{"compound": "triclinic TlTeH", "space_group": "P1̄, no. 2", "system": "+1.6% equibiaxial strain in (100)", "method": "hybrid DFT (HSE06)", "theoretical band gap [eV]": 0.44}